First-principles data

Calculations on layered LiCrO2 with DFT-r2SCAN yield a G-modulus of 87 GPa and an elastic modulus (E) of 215 GPa.
With DFT-r2SCAN, we obtain for Ni2GeTe (#156) a G-modulus of 25 GPa and an elastic modulus (E) of 64 GPa.
Calculations on Fe8SnSe18 (#14) with r2SCAN+rVV10 yield a G-modulus of 85 GPa and an elastic modulus (E) of 204 GPa.
With DFT-PBEsol, we obtain for HfNi6Pt4ZnAl8 (#139) a G-modulus of 68 GPa and an elastic modulus (E) of 182 GPa.
With r2SCAN+rVV10, we obtain for NaTlF4 (#143) a G-modulus of 37 GPa and an elastic modulus (E) of 99 GPa.
With r2SCAN+rVV10, we obtain for GaAlTe2 (P63mc) a G-modulus of 16 GPa and an elastic modulus (E) of 41 GPa.
Calculations on MgHf3Zn2Al18 (Pmm2) with DFT-r2SCAN yield a G-modulus of 60 GPa and an elastic modulus (E) of 150 GPa.
With r2SCAN+rVV10, we obtain for Ac2MgHfS6 (#14) a G-modulus of 36 GPa and an elastic modulus (E) of 93 GPa.